Compound & System & Theory & Remark & Specific resistance added to the clean boundary's [fΩ m²] & Specific resistance [fΩ m²] & Mean electron reflection probability (incident from the (3 -4 0) grain) [%] & Mean electron reflection probability (incident from the (2 -11 10) grain) [%] & Landauer conductance per area [×10¹⁵ S/m²] \\
\hline
S at an asymmetric GB (Σ75, 52.2°, (3 -4 0)/(2 -11 10)) in RuAl (CsCl prototype) & lowest-energy structure located, 3.0 solutes per nm² & PBEsol + Landauer transport & the same calculation in r2SCAN missed its lab check on pure metals' clean boundaries; the solute changed the boundary's structure & 0.301 & 1.58 & 68.2 & 68.4 & 0.4323 \\